Calculated properties

formula	space group	theory	result
LiS₂Sb	C2/m, no. 12	r2SCAN	theoretical density 3.56 g/cm^3; energy above the lowest-energy combination of other phases 8 meV per atom; cohesive energy 3.29 eV/atom
AgAsP3Br	P21	r2SCAN	theoretical density 4.16 g/cm^3; energy above the lowest-energy combination of other phases 21 meV per atom; cohesive energy 3.01 eV/atom
ScTaNi2Sn2	P-4m2	r2SCAN	theoretical density 8.80 g/cm^3; energy above the lowest-energy combination of other phases 40 meV per atom; cohesive energy 5.14 eV/atom; electronic density of states at the Fermi level N(E_F) 0.16 per eV per atom
F₆Ni₂Rb	P-31m, no. 162	r2SCAN+rVV10	theoretical density 3.81 g/cm^3